DFT results

cubic CeAl$_2$ in Fd$\bar{3}$m, no. 227 by BLYP → C$_{33}$ 111 GPa, C$_{44}$ 34.7 GPa, C$_{66}$ 34.7 GPa
rock-salt MgO by B3LYP → C$_{33}$ 286 GPa, C$_{44}$ 156 GPa, C$_{66}$ 156 GPa; vs experimental value: C44 = 148 GPa (single crystal, 293 K, ultrasonic)